First-principles data

Task: estimate the DFT-PBEsol result for the (010) surface of NiAl3 (P21/m) (8.6 Å film).
Answer: mean distance to the nearest neighbour 2.442 Å, distance between the film's outermost nuclei 7.287 Å and shortest distance between two atoms 2.322 Å

Task: estimate the Stillinger-Weber (force field) result for CdHgTe2 (P-4m2).
Answer: highest zone-centre vibration of the computed cell 193.6 cm⁻¹ and energy of mixing from CdTe and HgTe in the F-43m structure 0.02 meV/atom

Task: estimate the DFT (LDA) result for a neutral Al-site vacancy (site 1 of 3) in ordered Ga0.25Al0.75N (P3m1, #156) (simulation box of 32 atoms).
Answer: mean outward shift of the defect site's first shell of neighbours 0.207 Å and largest shift of a host atom 0.224 Å

In the lab, MgSnO3 (phase not stated) shows an optical gap of 3.38 eV (film, direct allowed, spray-deposited from 1:1 Mg:Sn solution, annealed at 500 C, Tauc plot).
Task: estimate the DFT-PBE result for the ilmenite magnesium metastannate(0001) surface (9.4-Å-thick slab).
Answer: computed band gap 3.1 eV

Q: What does DFT-PBE give for the NbBi(110) surface (I41md, #109) (8.2-Å-thick slab)?
A: The surface energy is 0.8 J/m².

Task: estimate the DFT-PBE result for the zincblende cobalt mononitride(110) surface (6.0-Å-thick slab).
Answer: density of states within about 0.2 eV of the Fermi level 0.777 states/eV per atom

Task: estimate the PBE+D3(BJ) result for the PbCdS2(10-10) surface (R-3m, #166) (4.6-Å-thick slab).
Answer: electron affinity 3.7 eV

Q: What does DFT-PBEsol give for the Li3LaCSe(11-20) surface (P3m1, #156) (6.1-Å-thick slab) (remark: doubtful: it includes the strain energy of another functional's geometry)?
A: The surface energy is 0.8 J/m².